Relaxed structures from a DFT study of Ni on W's site beside an adatom of H in free-standing monolayer 2H-WSe2

They can include metastable forms and reference structures, such as a clean host or a free molecule. Learned potentials proposed many of the starting structures, and made any amorphous part.

A slab (HNiSe72W35, charge -1), relaxed in HSE06:
109
Lattice="19.7233 0 0 -9.8616 17.0809 0 0 0 19" pbc="T T F"
Se 9.854 1.894 7.249
Se 13.137 1.892 7.221
Se 16.438 1.897 7.198
Se 0.027 1.982 7.225
Se 11.502 4.747 7.243
Se -1.648 4.818 7.183
Se 1.66 4.771 7.224
Se 14.791 4.758 7.221
Se -3.294 7.619 7.239
Se 0.003 7.614 7.242
Se 13.148 7.599 7.249
Se 1.634 10.443 7.247
Se 4.927 10.43 7.249
Se 3.269 13.271 7.241
Se 6.56 13.257 7.222
Se 1.616 16.124 7.239
Se 4.865 16.099 7.182
Se 8.159 16.067 7.224
Se 3.337 1.872 7.289
Se 6.582 1.889 7.284
Se 4.937 4.743 7.273
Se 8.218 4.742 7.259
Se 3.292 7.598 7.25
Se 6.576 7.59 7.258
Se 9.864 7.592 7.258
Se 8.223 10.433 7.271
Se 11.517 10.436 7.284
Se -4.939 10.458 7.268
Se -1.656 10.456 7.253
Se -6.607 13.322 7.322
Se -3.322 13.305 7.297
Se -0.022 13.286 7.253
Se 9.909 13.255 7.287
Se -4.979 16.142 7.323
Se -1.665 16.129 7.268
Se -8.477 16.281 7.677
Ni 19.162 0.324 8.713
W -1.634 2.946 8.833
W 6.494 17.023 8.831
W 8.232 2.849 8.925
W 11.51 2.842 8.897
W 14.794 2.846 8.861
W 1.76 2.907 8.907
W 4.95 2.853 8.948
W -3.282 5.707 8.883
W -0.008 5.704 8.888
W 3.277 5.712 8.917
W 6.582 5.699 8.922
W 9.865 5.691 8.913
W 13.156 5.692 8.897
W -4.932 8.545 8.914
W 1.647 8.55 8.908
W 4.928 8.542 8.916
W 8.217 8.531 8.921
W 11.51 8.527 8.925
W -1.646 8.554 8.905
W -3.29 11.387 8.933
W -0.006 11.39 8.914
W 3.281 11.379 8.907
W 6.553 11.387 8.915
W 9.865 11.367 8.947
W 8.224 14.103 8.905
W -1.645 14.237 8.933
W 1.631 14.23 8.904
W 4.918 14.236 8.886
W -0.005 17.079 8.914
W 3.278 17.07 8.883
W 3.349 0.063 9.043
W -6.562 11.387 8.952
W 11.481 14.149 9.041
W -4.951 14.245 8.983
W -3.28 17.07 8.952
Se 0.01 1.827 10.382
Se 8.284 16.158 10.381
Se 13.169 1.894 10.539
Se 16.465 1.881 10.476
Se 14.806 4.728 10.539
Se 6.605 1.906 10.6
Se 9.882 1.897 10.573
Se 3.319 1.969 10.646
Se 8.228 4.748 10.581
Se 11.519 4.737 10.561
Se -1.643 4.757 10.555
Se 1.627 4.772 10.581
Se 4.935 4.773 10.584
Se -3.284 7.588 10.561
Se -0.002 7.595 10.557
Se 3.282 7.602 10.578
Se 6.572 7.593 10.581
Se 9.863 7.581 10.581
Se 13.159 7.574 10.573
Se -4.919 10.421 10.596
Se -1.639 10.435 10.581
Se 1.64 10.441 10.573
Se 4.919 10.438 10.577
Se 8.196 10.42 10.583
Se 11.513 10.408 10.599
Se 9.815 13.221 10.644
Se -3.277 13.279 10.603
Se 0.005 13.282 10.581
Se 3.283 13.285 10.556
Se 6.543 13.286 10.579
Se -1.623 16.13 10.596
Se 1.649 16.13 10.561
Se 4.92 16.125 10.554
Se -6.556 13.239 10.66
Se -8.206 16.124 10.732
Se -4.881 16.138 10.66
H -7.328 15.617 11.818

A slab (HNiSe72W35, charge -1, net moment 2 μB), relaxed in HSE06:
109
Lattice="19.7233 0 0 -9.8616 17.0809 0 0 0 19" pbc="T T F"
Se 3.316 1.91 7.194
Se 6.595 1.896 7.224
Se 9.877 1.892 7.244
Se 0.011 2.011 7.2
Se 8.23 4.745 7.239
Se -1.65 4.806 7.197
Se 1.661 4.823 7.186
Se 4.943 4.763 7.22
Se -3.294 7.604 7.244
Se 0.001 7.625 7.231
Se 3.296 7.621 7.231
Se 6.58 7.598 7.245
Se -4.935 10.437 7.246
Se -1.644 10.448 7.241
Se 1.645 10.455 7.247
Se -6.575 13.269 7.228
Se -3.283 13.279 7.242
Se 0.007 13.286 7.248
Se -8.194 16.091 7.233
Se -4.892 16.112 7.194
Se -1.63 16.126 7.236
Se 16.447 1.836 7.308
Se 13.161 1.88 7.271
Se 11.515 4.736 7.253
Se 14.798 4.729 7.256
Se 9.865 7.588 7.252
Se 13.151 7.585 7.25
Se 4.93 10.446 7.258
Se 8.207 10.432 7.277
Se 11.5 10.432 7.268
Se 3.298 13.287 7.286
Se 6.58 13.294 7.311
Se 9.815 13.255 7.288
Se 1.65 16.124 7.265
Se 4.927 16.104 7.288
Se 8.369 16.209 7.645
Ni 0.546 0.369 8.738
W 1.689 2.948 8.836
W -6.501 17.071 8.847
W 8.227 2.844 8.895
W 11.509 2.839 8.917
W 14.795 2.843 8.931
W 4.943 2.856 8.868
W -1.658 2.96 8.879
W -3.278 5.707 8.904
W 0.005 5.721 8.879
W 3.293 5.721 8.881
W 6.579 5.693 8.894
W 9.867 5.688 8.908
W 13.158 5.689 8.912
W -4.932 8.544 8.909
W 4.93 8.542 8.908
W 8.218 8.524 8.919
W 11.511 8.525 8.916
W -1.645 8.554 8.9
W 1.647 8.554 8.899
W -6.561 11.39 8.915
W -3.288 11.383 8.905
W -0.005 11.391 8.909
W 3.281 11.376 8.927
W 6.549 11.368 8.944
W 9.856 11.364 8.943
W 11.491 14.127 8.907
W -4.931 14.24 8.89
W -1.641 14.233 8.903
W 1.633 14.227 8.928
W -3.282 17.072 8.885
W -0.004 17.079 8.91
W 3.275 17.066 8.943
W 8.21 14.113 9.032
W 4.919 14.227 8.973
W 6.468 17.025 9.014
Se 0.014 1.888 10.408
Se -8.304 16.179 10.389
Se 3.289 1.904 10.503
Se 6.569 1.898 10.54
Se 4.929 4.742 10.541
Se 1.654 4.774 10.547
Se 9.855 1.897 10.57
Se 13.145 1.901 10.59
Se 16.471 1.92 10.576
Se 8.216 4.738 10.559
Se 11.509 4.742 10.571
Se -1.622 4.794 10.577
Se 14.804 4.752 10.575
Se -3.283 7.602 10.565
Se 0.004 7.604 10.553
Se 3.285 7.593 10.561
Se 6.569 7.575 10.568
Se 9.866 7.577 10.576
Se 13.157 7.584 10.574
Se -4.926 10.439 10.574
Se -1.648 10.442 10.569
Se 1.629 10.433 10.575
Se 4.91 10.411 10.593
Se 8.208 10.404 10.594
Se 11.525 10.415 10.58
Se 9.901 13.219 10.639
Se -6.558 13.291 10.579
Se -3.293 13.289 10.556
Se -0.017 13.281 10.578
Se 3.257 13.262 10.601
Se -4.931 16.135 10.554
Se -1.655 16.132 10.562
Se 1.612 16.126 10.588
Se 6.528 13.211 10.652
Se 4.843 16.106 10.666
Se 8.171 16.07 10.71
H 7.312 15.572 11.814

A slab (HNiSe72W35, charge -1), relaxed in HSE06:
109
Lattice="19.7233 0 0 -9.8616 17.0809 0 0 0 19" pbc="T T F"
Se 1.649 4.817 7.633
Se -4.865 16.1 7.634
Se 3.291 1.9 7.651
Se 6.591 1.893 7.669
Se 9.873 1.894 7.697
Se 13.147 1.885 7.739
Se -0.019 1.973 7.693
Se 8.225 4.748 7.69
Se 11.508 4.741 7.708
Se 14.789 4.735 7.727
Se -1.659 4.758 7.68
Se 4.936 4.761 7.669
Se -3.293 7.593 7.701
Se -0.005 7.61 7.692
Se 3.294 7.62 7.686
Se 6.577 7.603 7.697
Se 9.861 7.596 7.708
Se 13.147 7.59 7.708
Se -4.932 10.432 7.701
Se -1.638 10.441 7.695
Se 8.206 10.443 7.74
Se 11.496 10.44 7.727
Se 1.653 10.455 7.702
Se 4.937 10.46 7.719
Se -6.57 13.264 7.681
Se -3.274 13.271 7.693
Se 0.02 13.284 7.702
Se -8.162 16.077 7.693
Se -1.616 16.123 7.686
Se 1.666 16.126 7.719
Se 16.394 1.853 7.761
Se 3.322 13.305 7.756
Se 6.605 13.327 7.792
Se 9.802 13.27 7.762
Se 4.983 16.137 7.792
Se 8.486 16.286 8.19
Ni 0.574 0.331 9.188
W 4.936 2.849 9.311
W 8.217 2.844 9.344
W 1.648 2.951 9.289
W 0.009 5.701 9.34
W 3.285 5.71 9.331
W 6.571 5.694 9.344
W -4.92 14.238 9.34
W -6.482 17.032 9.289
W -3.274 17.07 9.332
W 11.493 2.848 9.375
W 14.776 2.848 9.407
W 17.967 2.905 9.373
W -3.276 5.708 9.37
W 9.86 5.692 9.361
W 13.143 5.698 9.372
W -4.929 8.541 9.366
W -1.649 8.548 9.357
W 4.931 8.545 9.362
W 8.214 8.529 9.375
W 11.506 8.532 9.373
W 1.645 8.552 9.353
W -6.556 11.389 9.37
W -3.283 11.379 9.357
W 0.002 11.388 9.363
W 3.285 11.383 9.385
W 6.556 11.383 9.409
W 9.855 11.371 9.408
W 11.5 14.106 9.374
W -1.633 14.229 9.353
W 1.639 14.234 9.385
W 0.004 17.078 9.362
W 3.274 17.067 9.409
W 16.368 0.048 9.529
W 4.944 14.241 9.451
W 8.226 14.151 9.529
Se 0.003 1.859 10.855
Se 3.273 1.889 10.933
Se -8.249 16.153 10.856
Se 6.561 1.896 10.987
Se 9.842 1.898 11.022
Se 4.923 4.733 10.987
Se 8.207 4.738 11.008
Se 11.496 4.749 11.031
Se -1.626 4.776 11.038
Se 1.65 4.765 11.008
Se 14.788 4.773 11.038
Se -3.283 7.601 11.028
Se 0.002 7.594 11.006
Se 3.284 7.589 11.009
Se 6.564 7.574 11.022
Se 9.861 7.581 11.031
Se 13.152 7.593 11.032
Se -4.92 10.436 11.028
Se -1.643 10.438 11.022
Se 1.633 10.431 11.031
Se 4.912 10.414 11.048
Se 11.527 10.42 11.039
Se -6.538 13.284 11.039
Se -3.283 13.284 11.006
Se -0.011 13.279 11.031
Se -4.91 16.127 11.008
Se -1.647 16.13 11.009
Se 1.613 16.128 11.048
Se 13.115 1.905 11.055
Se 16.403 1.967 11.112
Se 8.208 10.405 11.055
Se 6.533 13.212 11.136
Se 9.905 13.221 11.112
Se 3.264 13.271 11.06
Se 4.847 16.132 11.136
H 9.233 16.717 11.132
Se 7.967 15.987 11.367

A slab (HNiSe72W35, charge -1, net moment 2 μB), relaxed in HSE06:
109
Lattice="19.7233 0 0 -9.8616 17.0809 0 0 0 19" pbc="T T F"
Se 3.32 1.912 7.648
Se 1.663 4.825 7.638
Se 6.599 1.898 7.676
Se 9.882 1.894 7.698
Se 13.168 1.879 7.734
Se 0.013 2.008 7.666
Se 8.235 4.747 7.691
Se 11.52 4.736 7.711
Se 14.803 4.722 7.718
Se -1.65 4.803 7.655
Se 4.947 4.766 7.67
Se -3.295 7.603 7.701
Se 0 7.624 7.685
Se 3.297 7.624 7.682
Se 6.584 7.602 7.699
Se 9.868 7.592 7.709
Se 13.152 7.585 7.709
Se -4.938 10.439 7.704
Se -1.646 10.449 7.695
Se 8.209 10.439 7.741
Se 11.497 10.438 7.731
Se 1.645 10.456 7.701
Se 4.931 10.451 7.715
Se -6.582 13.273 7.691
Se -3.287 13.28 7.698
Se 0.006 13.287 7.702
Se -8.197 16.096 7.704
Se -4.893 16.114 7.651
Se -1.628 16.127 7.689
Se 1.652 16.124 7.722
Se 16.454 1.818 7.784
Se 3.301 13.289 7.75
Se 6.582 13.302 7.787
Se 9.803 13.268 7.769
Se 4.934 16.101 7.763
Se 8.38 16.213 8.157
Ni 0.556 0.377 9.211
W 8.231 2.846 9.347
W 4.948 2.86 9.32
W -1.656 2.964 9.342
W 1.697 2.954 9.292
W 0.007 5.721 9.334
W 3.296 5.724 9.331
W 6.582 5.696 9.346
W -4.933 14.242 9.349
W -6.496 17.077 9.305
W -3.279 17.074 9.338
W 9.858 -0.001 9.364
W 11.512 2.839 9.374
W 14.801 2.838 9.398
W -3.276 5.707 9.363
W 9.87 5.69 9.363
W 13.162 5.688 9.371
W -4.931 8.545 9.367
W 4.931 8.542 9.361
W 8.22 8.526 9.376
W 11.512 8.527 9.375
W -1.645 8.555 9.355
W 1.647 8.555 9.351
W -6.561 11.392 9.376
W -3.289 11.384 9.36
W -0.006 11.391 9.363
W 3.278 11.374 9.384
W 6.545 11.368 9.408
W 9.857 11.368 9.411
W 11.494 14.129 9.38
W -1.642 14.234 9.357
W 1.629 14.227 9.385
W 4.916 14.224 9.447
W 3.272 17.065 9.406
W 8.198 14.114 9.527
W 6.464 17.015 9.504
Se 0.027 1.918 10.876
Se -8.279 16.173 10.864
Se 3.299 1.911 10.96
Se 6.573 1.901 10.992
Se 9.855 1.898 11.024
Se 16.479 1.915 11.05
Se 4.933 4.746 10.992
Se 8.218 4.739 11.012
Se 11.51 4.742 11.028
Se -1.62 4.8 11.038
Se 1.661 4.782 11
Se 14.807 4.752 11.036
Se -3.282 7.604 11.022
Se 0.005 7.605 11.006
Se 3.286 7.594 11.012
Se 6.57 7.575 11.022
Se 9.867 7.577 11.033
Se 13.159 7.584 11.032
Se -4.923 10.439 11.032
Se -1.648 10.442 11.023
Se 1.625 10.431 11.03
Se 11.527 10.415 11.042
Se -6.551 13.29 11.044
Se -3.292 13.29 11.011
Se -0.021 13.28 11.033
Se -4.925 16.139 11.011
Se -1.655 16.133 11.015
Se 1.604 16.126 11.046
Se 13.144 1.902 11.052
Se 4.905 10.404 11.051
Se 8.207 10.401 11.056
Se 6.507 13.188 11.136
Se 9.902 13.219 11.113
Se 3.246 13.256 11.063
Se 4.814 16.102 11.144
H 9.154 16.732 11.078
Se 7.941 15.931 11.362

A slab (HNiSe72W35, charge -1, net moment 4 μB), relaxed in HSE06:
109
Lattice="19.7233 0 0 -9.8616 17.0809 0 0 0 19" pbc="T T F"
Se 3.309 1.91 7.197
Se 6.594 1.897 7.239
Se -0.029 2.046 7.16
Se -1.665 4.805 7.237
Se 1.653 4.796 7.222
Se 4.94 4.761 7.239
Se -6.533 13.236 7.237
Se -8.103 16.032 7.16
Se -4.881 16.114 7.222
Se 9.874 1.896 7.267
Se 13.157 1.886 7.298
Se 16.443 1.85 7.341
Se 8.227 4.749 7.258
Se 11.51 4.741 7.277
Se 14.79 4.734 7.282
Se -3.293 7.603 7.267
Se 0.001 7.617 7.254
Se 3.292 7.613 7.251
Se 6.58 7.602 7.267
Se 9.861 7.597 7.277
Se 13.147 7.59 7.275
Se -4.923 10.427 7.267
Se -1.637 10.442 7.262
Se 1.648 10.45 7.269
Se 4.93 10.445 7.285
Se 11.495 10.441 7.283
Se 8.212 10.451 7.298
Se -3.265 13.273 7.254
Se 0.013 13.283 7.269
Se 3.294 13.289 7.309
Se 6.555 13.291 7.316
Se 9.824 13.315 7.341
Se -1.622 16.125 7.251
Se 1.649 16.127 7.285
Se 4.927 16.112 7.316
Se 8.345 16.205 7.648
Ni 0.455 0.262 8.686
W 1.673 2.887 8.85
W 3.337 0.004 8.85
W 9.857 -0.001 8.93
W 4.935 2.849 8.883
W 8.221 2.848 8.914
W 11.503 2.844 8.941
W -1.643 2.945 8.91
W -3.291 5.714 8.932
W -0.003 5.717 8.903
W 3.291 5.713 8.9
W 6.577 5.695 8.914
W 9.861 5.693 8.93
W 13.149 5.696 8.938
W -4.93 8.54 8.933
W 1.647 8.549 8.921
W 4.928 8.536 8.93
W 8.215 8.539 8.941
W 11.508 8.539 8.938
W -1.642 8.55 8.925
W -6.558 11.373 8.932
W -3.278 11.383 8.925
W 0 11.387 8.931
W -8.132 14.185 8.91
W -4.912 14.22 8.903
W -1.635 14.232 8.921
W -3.268 17.073 8.901
W 14.787 2.851 8.961
W 3.279 11.378 8.95
W 6.554 11.377 8.968
W 9.863 11.38 8.96
W 1.632 14.231 8.95
W 4.916 14.225 9
W 3.269 17.068 8.968
W 8.126 14.142 9.055
W 6.448 17.047 9.055
Se -0.011 1.904 10.475
Se 3.28 1.893 10.522
Se 1.65 4.741 10.548
Se -8.218 16.118 10.475
Se -4.93 16.139 10.548
Se 6.564 1.897 10.558
Se 9.848 1.899 10.59
Se 13.136 1.905 10.616
Se 16.465 1.942 10.612
Se 4.925 4.735 10.558
Se 8.211 4.74 10.58
Se 11.5 4.747 10.596
Se -1.633 4.795 10.594
Se 14.793 4.76 10.605
Se -3.283 7.605 10.593
Se 0.006 7.596 10.578
Se 3.282 7.583 10.582
Se 6.569 7.578 10.59
Se 9.862 7.586 10.596
Se 13.151 7.592 10.599
Se -4.917 10.435 10.593
Se -1.642 10.439 10.592
Se 1.631 10.428 10.599
Se 4.91 10.407 10.612
Se 8.218 10.423 10.616
Se 11.519 10.431 10.605
Se -6.525 13.269 10.594
Se -3.28 13.287 10.578
Se -0.015 13.279 10.599
Se 3.249 13.263 10.625
Se 9.914 13.288 10.612
Se -1.653 16.131 10.583
Se 1.606 16.129 10.612
Se 6.502 13.207 10.696
Se 4.828 16.108 10.697
Se 8.14 16.087 10.753
H 7.264 15.581 11.84

A slab (HNiSe72W35, charge -1), relaxed in HSE06:
109
Lattice="19.7233 0 0 -9.8616 17.0809 0 0 0 19" pbc="T T F"
Se 3.284 1.894 7.199
Se 6.585 1.89 7.221
Se 9.867 1.892 7.249
Se -0.028 1.979 7.225
Se 8.219 4.744 7.243
Se -1.662 4.768 7.223
Se 1.646 4.815 7.183
Se 4.931 4.756 7.221
Se -3.293 7.596 7.249
Se -0.004 7.612 7.242
Se 3.292 7.617 7.239
Se 6.573 7.597 7.249
Se -4.928 10.429 7.249
Se -1.636 10.441 7.246
Se -6.561 13.255 7.222
Se -3.27 13.269 7.242
Se -8.16 16.065 7.225
Se -4.867 16.097 7.183
Se -1.618 16.122 7.239
Se 13.14 1.887 7.283
Se 16.385 1.871 7.287
Se 11.503 4.74 7.257
Se 14.784 4.741 7.271
Se 9.858 7.59 7.257
Se 13.146 7.588 7.257
Se 8.205 10.434 7.283
Se 11.499 10.431 7.271
Se 1.654 10.454 7.253
Se 4.938 10.456 7.267
Se 0.02 13.284 7.253
Se 3.32 13.303 7.296
Se 6.606 13.319 7.321
Se 9.814 13.252 7.287
Se 1.664 16.127 7.267
Se 4.978 16.14 7.321
Se 8.477 16.28 7.678
Ni 0.56 0.322 8.712
W 1.633 2.944 8.833
W -6.495 17.021 8.833
W 4.928 2.844 8.862
W 8.212 2.839 8.897
W 11.489 2.847 8.924
W 14.772 2.851 8.946
W 17.962 2.905 8.905
W -3.278 5.71 8.916
W 0.007 5.702 8.887
W 3.281 5.705 8.883
W 6.566 5.69 8.897
W 9.856 5.689 8.913
W 13.14 5.697 8.921
W -4.929 8.54 8.916
W -1.648 8.548 8.907
W 4.93 8.543 8.913
W 8.211 8.524 8.924
W 11.505 8.528 8.921
W 1.645 8.551 8.904
W -6.555 11.385 8.916
W -3.282 11.377 8.907
W 0.005 11.388 8.914
W 3.289 11.384 8.932
W 9.856 11.365 8.946
W 11.498 14.101 8.905
W -4.919 14.234 8.887
W -1.632 14.227 8.904
W 1.643 14.235 8.932
W -3.279 17.067 8.883
W 0.003 17.077 8.913
W 16.373 0.061 9.04
W 6.56 11.384 8.95
W 8.241 14.147 9.04
W 4.949 14.243 8.981
W 3.279 17.068 8.95
Se -0.012 1.825 10.382
Se -8.285 16.155 10.382
Se 3.257 1.879 10.477
Se 6.553 1.892 10.539
Se 4.916 4.727 10.539
Se 9.84 1.895 10.573
Se 13.117 1.904 10.598
Se 16.402 1.968 10.644
Se 8.203 4.735 10.56
Se 11.494 4.746 10.58
Se -1.629 4.769 10.579
Se 1.642 4.755 10.555
Se 14.786 4.771 10.583
Se -3.283 7.6 10.577
Se 0.001 7.593 10.556
Se 3.282 7.586 10.561
Se 6.563 7.572 10.573
Se 9.859 7.579 10.58
Se 13.15 7.591 10.58
Se -4.921 10.435 10.577
Se -1.641 10.438 10.572
Se 1.638 10.433 10.58
Se 4.918 10.419 10.595
Se 8.208 10.406 10.598
Se 11.526 10.418 10.583
Se 9.906 13.218 10.644
Se -6.544 13.283 10.58
Se -3.284 13.283 10.556
Se -0.006 13.28 10.58
Se 3.276 13.277 10.602
Se -4.921 16.123 10.555
Se -1.649 16.128 10.561
Se 1.622 16.128 10.595
Se 6.554 13.236 10.658
Se 4.88 16.136 10.658
Se 8.205 16.123 10.729
H 7.328 15.617 11.817

A slab (HNiSe72W35, charge -2, net moment 1 μB), relaxed in r2SCAN+rVV10:
109
Lattice="19.7951 0 0 -9.8975 17.143 0 0 0 19" pbc="T T F"
Se 9.888 1.899 7.247
Se 13.181 1.899 7.219
Se 16.48 1.914 7.184
Se 0.022 1.994 7.199
Se -1.652 4.826 7.179
Se 1.664 4.797 7.207
Se 11.542 4.765 7.24
Se 14.843 4.778 7.219
Se -3.301 7.643 7.234
Se 0.005 7.641 7.238
Se 3.306 7.624 7.249
Se 13.197 7.63 7.247
Se -1.653 10.49 7.249
Se 1.646 10.479 7.242
Se 4.948 10.468 7.249
Se -0.013 13.33 7.249
Se 3.283 13.318 7.238
Se 6.576 13.304 7.207
Se 8.182 16.127 7.199
Se 1.628 16.18 7.234
Se 4.892 16.161 7.179
Se 3.33 1.86 7.298
Se 6.599 1.89 7.281
Se 4.951 4.752 7.269
Se 8.245 4.757 7.258
Se 6.601 7.617 7.257
Se 9.9 7.624 7.258
Se -4.947 10.491 7.265
Se 8.257 10.479 7.269
Se 11.561 10.482 7.281
Se -3.314 13.342 7.292
Se 9.952 13.328 7.297
Se -6.6 13.358 7.306
Se -4.971 16.179 7.305
Se -1.661 16.182 7.265
Se -8.444 16.304 7.674
Ni 19.193 0.347 8.708
W -1.674 2.947 8.829
W 6.508 17.119 8.83
W 1.736 2.942 8.895
W 4.958 2.854 8.946
W 8.258 2.854 8.925
W 11.548 2.853 8.897
W 14.845 2.858 8.863
W -3.289 5.73 8.883
W -0.001 5.723 8.885
W 3.283 5.728 8.916
W 6.602 5.717 8.922
W 9.9 5.713 8.914
W 13.201 5.716 8.897
W -4.943 8.572 8.914
W -1.649 8.582 8.904
W 1.655 8.581 8.908
W 4.948 8.572 8.917
W 8.247 8.567 8.922
W 11.554 8.564 8.925
W -3.29 11.421 8.933
W 0.002 11.428 8.914
W 3.294 11.42 8.908
W 6.578 11.436 8.916
W 9.905 11.421 8.947
W 8.219 14.168 8.896
W -1.638 14.282 8.933
W 1.641 14.28 8.904
W 4.941 14.282 8.885
W 0.002 17.137 8.913
W 3.291 17.126 8.883
W 3.399 0.014 9.035
W -6.572 11.427 8.951
W 11.583 14.192 9.035
W -4.944 14.283 8.982
W -3.285 17.12 8.951
Se 0.012 1.834 10.374
Se 8.315 16.216 10.375
Se 13.213 1.9 10.541
Se 16.508 1.898 10.494
Se 14.858 4.751 10.541
Se 6.621 1.907 10.601
Se 9.916 1.902 10.576
Se 3.307 1.955 10.626
Se -1.648 4.766 10.553
Se 1.63 4.79 10.589
Se 4.948 4.781 10.586
Se 8.255 4.763 10.583
Se 11.559 4.755 10.564
Se -3.291 7.612 10.566
Se 0 7.619 10.559
Se 3.295 7.626 10.58
Se 6.596 7.62 10.584
Se 9.9 7.612 10.583
Se 13.208 7.605 10.576
Se -4.928 10.453 10.599
Se -1.636 10.468 10.585
Se 1.651 10.476 10.578
Se 4.941 10.476 10.58
Se 8.231 10.467 10.586
Se 11.557 10.455 10.601
Se -3.27 13.317 10.609
Se 0.015 13.326 10.585
Se 3.299 13.334 10.559
Se 6.565 13.336 10.588
Se 9.858 13.3 10.627
Se -1.618 16.184 10.599
Se 1.66 16.187 10.566
Se 4.946 16.187 10.554
Se -6.55 13.274 10.671
Se -8.21 16.169 10.719
Se -4.873 16.179 10.672
H -7.339 15.668 11.821

A slab (HNiSe72W35, charge -2, net moment 1 μB), relaxed in r2SCAN+rVV10:
109
Lattice="19.7951 0 0 -9.8975 17.143 0 0 0 19" pbc="T T F"
Se 9.887 1.9 7.248
Se 13.18 1.901 7.222
Se 16.479 1.916 7.189
Se 0.019 1.992 7.204
Se -1.655 4.825 7.183
Se 1.661 4.797 7.209
Se 11.541 4.766 7.243
Se 14.841 4.779 7.223
Se -3.303 7.643 7.237
Se 0.003 7.64 7.24
Se 3.304 7.624 7.249
Se 13.195 7.63 7.249
Se 1.644 10.479 7.243
Se 4.946 10.469 7.249
Se -0.014 13.33 7.25
Se 3.282 13.319 7.239
Se 6.575 13.306 7.208
Se 8.183 16.13 7.204
Se 1.627 16.181 7.235
Se 4.892 16.163 7.182
Se 3.329 1.862 7.298
Se 6.598 1.89 7.282
Se 4.949 4.753 7.27
Se 8.243 4.758 7.258
Se 6.599 7.618 7.257
Se 9.898 7.625 7.258
Se -4.948 10.49 7.265
Se -1.654 10.489 7.25
Se 8.256 10.48 7.269
Se 11.56 10.483 7.282
Se -3.315 13.342 7.292
Se 9.95 13.329 7.297
Se -6.601 13.358 7.305
Se -4.971 16.18 7.304
Se -1.662 16.183 7.264
Se -8.444 16.304 7.674
Ni 19.19 0.349 8.715
W -1.677 2.948 8.835
W 6.506 17.121 8.834
W 1.734 2.942 8.897
W 4.957 2.855 8.947
W 8.256 2.855 8.926
W 11.546 2.854 8.899
W 14.843 2.859 8.867
W -3.291 5.731 8.887
W -0.003 5.723 8.888
W 3.281 5.728 8.917
W 6.6 5.718 8.923
W 9.898 5.714 8.915
W 13.199 5.717 8.9
W -4.945 8.573 8.915
W -1.651 8.582 8.906
W 1.653 8.581 8.909
W 4.946 8.573 8.917
W 8.245 8.568 8.922
W 11.552 8.565 8.926
W -3.291 11.421 8.934
W 0 11.428 8.915
W 3.292 11.42 8.908
W 6.577 11.438 8.916
W 9.903 11.422 8.946
W 8.218 14.17 8.896
W -1.639 14.283 8.933
W 1.64 14.281 8.905
W 4.94 14.284 8.886
W 0 17.138 8.914
W 3.289 17.127 8.885
W 3.399 0.015 9.034
W -6.572 11.429 8.951
W 11.582 14.191 9.034
W -4.947 14.285 8.982
W -3.286 17.12 8.951
Se 0.009 1.836 10.38
Se 8.311 16.216 10.381
Se 13.21 1.9 10.544
Se 16.505 1.898 10.499
Se 14.856 4.752 10.545
Se 6.619 1.907 10.601
Se 9.913 1.903 10.577
Se 3.307 1.955 10.627
Se -1.65 4.769 10.558
Se 1.629 4.79 10.591
Se 4.946 4.781 10.586
Se 8.252 4.764 10.583
Se 11.556 4.756 10.566
Se -3.293 7.614 10.568
Se -0.001 7.62 10.561
Se 3.294 7.627 10.58
Se 6.594 7.621 10.585
Se 9.897 7.614 10.584
Se 13.206 7.607 10.577
Se -4.929 10.454 10.6
Se -1.637 10.469 10.586
Se 1.649 10.477 10.579
Se 4.939 10.477 10.58
Se 8.229 10.469 10.586
Se 11.555 10.457 10.601
Se -3.272 13.318 10.608
Se 0.013 13.327 10.586
Se 3.298 13.334 10.56
Se 6.564 13.337 10.589
Se 9.857 13.301 10.627
Se -1.62 16.185 10.599
Se 1.658 16.187 10.567
Se 4.943 16.187 10.556
Se -6.552 13.275 10.671
Se -8.209 16.168 10.719
Se -4.874 16.179 10.672
H -7.337 15.664 11.818
